formula; symmetry; case; functional; remark; result
monoclinic HfO2; -; interstitial O neighboring interstitial O (O_i–O_i), charge +2, C1 symmetry, local vibrational mode: the only one, mainly a stretch of O-O; r2SCAN meta-GGA; its lab check passed, but had no case like this; "¹⁶O → ¹⁸O isotope shift of the harmonic frequency (both defect O atoms substituted) -24.8 cm⁻¹; harmonic ¹⁶O → ¹⁸O isotope shift for an O atom 1.49 Å from the defect O atom -24.3 cm⁻¹"
4H-SiC; -; interstitial O neighboring interstitial N (O_i–N_i), 4H polytype, charge +1, Cs symmetry, local vibrational mode: the highest of 5 found about its light atoms; r2SCAN meta-GGA; -; "isotopic shift in harmonic frequency on replacing the defect's ¹⁴N with ¹⁵N -32.5 cm⁻¹; isotopic shift in harmonic frequency when the defect's ¹⁶O is replaced by ¹⁸O -2.7 cm⁻¹; ¹²C→¹³C isotope shift of the harmonic frequency for one C atom 1.44 Å from the defect's N -8.2 cm⁻¹"
alpha-quartz SiO2; P3221; interstitial F neighboring a B atom occupying a Si lattice site (F_i–B_Si), charge -1, C1 symmetry, local vibrational mode: the 3rd highest of 4, in a phonon gap; r2SCAN meta-GGA; its lab check passed, but had no case like this; harmonic vibrational frequency shift on substituting ¹⁰B for the defect's ¹¹B 7.7 cm⁻¹
beta-Si3N4; -; P atom occupying a Si lattice site neighboring a C atom occupying a Si lattice site (P_Si–C_Si), charge 0, C1 symmetry, local vibrational mode: the 3rd highest of 4, mostly of atoms other than the defect's P and C, in a phonon gap; r2SCAN meta-GGA; its lab check passed, but had no case like this; change in harmonic vibrational frequency upon ¹⁵N labeling of one ¹⁴N located 1.46 Å from the C of the defect -13.1 cm⁻¹
2H-WSe2; -; Nb atom occupying a W lattice site neighboring a N atom occupying a Se lattice site (Nb_W–N_Se), 2H polytype, at the measured lattice, charge 0, Cs symmetry, local vibrational mode: the highest of 3; r2SCAN meta-GGA; -; isotopic shift in harmonic frequency on replacing the defect's ¹⁴N with ¹⁵N -19.6 cm⁻¹
diamond cubic Si; Fd-3m; Au on Si's site next to B on Si's site, charge 0, Cs but nearly C3v symmetry, local vibrational mode: the highest of 2; r2SCAN meta-GGA; "the ground state's spin is unsure; a nearby empty level may soften the modes too much; another spin is lower in r2SCAN"; harmonic vibrational frequency shift on substituting ¹⁰B for the defect's ¹¹B 24.7 cm⁻¹
α-Al2O3; R-3c; interstitial H next to interstitial O, charge +1, C1 symmetry, local vibrational mode: the 2nd highest of 4, a bend or wag of H across its bond to O; r2SCAN meta-GGA; -; "harmonic frequency shift on replacing the defect's hydrogen with deuterium -446.0 cm⁻¹; H/D wavenumber ratio in the harmonic approximation on deuteration of the defect 1.395"
zinc-blende SiGe; -; interstitial O neighboring interstitial H (O_i–H_i), an ordered alloy, charge -1, Cs symmetry, local vibrational mode: the 8th highest of 8, mostly of atoms other than the defect's H and O, in a phonon gap; r2SCAN meta-GGA; its lab check passed, but had no case like this; isotopic shift in harmonic frequency when the defect's ¹⁶O is replaced by ¹⁸O -0.8 cm⁻¹
α-GaN; -; interstitial H neighboring a Fe atom occupying a Ga lattice site (H_i–Fe_Ga), charge 0, Cs symmetry, local vibrational mode: the 3rd highest of 4, a bend or wag of H across its bond to N; r2SCAN meta-GGA; -; change in harmonic vibrational frequency upon ¹⁵N labeling of one ¹⁴N located 1.03 Å from the H of the defect -3.5 cm⁻¹
hafnium zirconium oxide HfZrO4; Pc; N atom occupying an O lattice site neighboring a C atom occupying an O lattice site (N_O–C_O), polar orthorhombic phase, Hf and Zr in alternate (001) planes, charge +1, at a 4-fold site of O, C1 symmetry, local vibrational mode: the only one, mainly a stretch of N-C; r2SCAN meta-GGA; its lab check passed, but had no case like this; "isotopic shift in harmonic frequency on replacing the defect's ¹⁴N with ¹⁵N -21.2 cm⁻¹; ¹²C→¹³C isotope shift of the harmonic frequency for the defect's C atom -29.0 cm⁻¹"